At the DFT-HSE06 level, RhTe6Br3 (R-3c) shows a high-frequency dielectric constant ε∞ of 9.41, a refraction index of 3.07, a Δn of 0.738, a below-bandgap Fresnel reflectance of 0.258 and an αel of 54.3 Å³ per formula unit. According to DFT-r2SCAN, Ba3Te4O11 (P-1) has a high-frequency dielectric constant ε∞ of 3.65, a lattice contribution to the permittivity ε_latt of 13.1, a refraction index of 1.91, a Δn of 0.164, a below-bandgap Fresnel reflectance of 0.098 and an αel of 37.7 Å³ per formula unit. According to r2SCAN and HSE06, MgSbF6 (R-3, rhombohedral) has a high-frequency dielectric constant ε∞ of 2.46, a lattice contribution to the permittivity ε_latt of 3.76, a refraction index of 1.57, a Δn of 0.025, a below-bandgap Fresnel reflectance of 0.049 and an αel of 8.68 Å³ per formula unit. At the DFT-HSE06 level, FeHfF6 (Immm) shows a high-frequency dielectric constant ε∞ of 2.01, a refraction index of 1.42, a Δn of 0.007, a below-bandgap Fresnel reflectance of 0.030 and an αel of 8.07 Å³ per formula unit. At the DFT-HSE06 level, YAgZrS4 (Imma, orthorhombic) shows a high-frequency dielectric constant ε∞ of 6.53, a refraction index of 2.56, a Δn of 0.101, a below-bandgap Fresnel reflectance of 0.191 and an αel of 25.6 Å³ per formula unit. According to DFT-r2SCAN, Ca3Al2As4 (C2/c, monoclinic) has a high-frequency dielectric constant ε∞ of 8.44, a lattice contribution to the permittivity ε_latt of 9.24, a refraction index of 2.91, a Δn of 0.149, a below-bandgap Fresnel reflectance of 0.238 and an αel of 37.0 Å³ per formula unit. At the r2SCAN+U and HSE06 level, FeAsO4 (Imma) shows a high-frequency dielectric constant ε∞ of 3.57, a lattice contribution to the permittivity ε_latt of 6.58, a refraction index of 1.89, a Δn of 0.117, a below-bandgap Fresnel reflectance of 0.095 and an αel of 8.83 Å³ per formula unit. According to DFT-HSE06, La2NiMnO6 (P2_1/c, monoclinic) has a high-frequency dielectric constant ε∞ of 5.73, a refraction index of 2.39, a Δn of 0.032, a below-bandgap Fresnel reflectance of 0.169 and an αel of 17.1 Å³ per formula unit.